Mg3NiO4 in Pm-3m, +3% uniaxial strain along [110] by PBEsol => highest zone-centre vibration of the computed cell 546.1 cm⁻¹, largest spin moment on one atom 1.289 μB, energy relative to the unstrained cell 7.084 meV/atom, uniaxial stress, positive in tension 8.123 GPa
PtTeClF in P-1 by r2SCAN+rVV10 => mean electron mass 0.64 m_e
In3AlGa2P6 in C2/m by r2SCAN (remark: doubtful: the cell and its end members may not have kept one structure) => energy of mixing from InAlP2 and InGaP2 in the R-3m structure 1.206 meV/atom
TiW2Sn in Ama2 by PBEsol => lowest optical phonon at the zone centre (negative if imaginary) 81.53 cm⁻¹